First-principles data

a-Ta3N5, reaction Ta-N + H2 → Ta-H + H-N of one molecule with one Ta-N bond, for one 2.2 Å bond chosen for a low-energy transition state, attacked Ta bonded to 6 N, leaving N bonded to 4 Ta at 96°, 98° and 160° to that bond by rev-vdW-DF2 on r2SCAN+rVV10 geometries (remark: not checked against measurements; a learned potential made the glass; the search is unsure in glasses with a metal) -> ΔE(free molecule + empty glass → pre-reaction complex) 0.57 eV
PSG with a 1:8 P:Si atomic ratio (modeled as Si32P4O74), reaction P=O + H2 → P(H)-OH of one molecule with one P=O bond, representative site with d(P=O) = 1.45 Å, nearest-neighbour O at 1.45, 1.57, 1.57 and 1.58 Å from the attacked P, =O atom bound to 1 P by PBE0-D3(BJ) on r2SCAN+rVV10 geometries (remark: not checked against measurements; the glass is a bond-switching model) -> ΔE(free molecule + empty glass → pre-reaction complex) -0.14 eV